DFT results

Compound; Symmetry; expt.; Theory; Result
GaCuBaP2; P21/c; -; r2SCAN; formation energy per atom -0.75 eV per atom
HfBiYO5; P4mm; -; r2SCAN+rVV10; net spin moment 0.00 μB/atom
HgMgSi2P4; I-4; -; AFQMC on cohesion (with the RPA's size correction); "AFQMC cohesive energy 3.55 eV per atom; proportion of the cohesion energy arising from correlation effects 48 %"
Cr3S4; Cmcm; Cr3S4 (monoclinic, C2/m): ordered moment 2.3 μB (for Cr, neutron diffraction); r2SCAN; "largest local moment 3.36 Bohr magnetons; μ_0M_s 1.00 T; magnitude of the spin polarisation of the Fermi-level density of states 100 %; energy change from FM to the most stable non-FM ordering 15 meV per magnetic atom"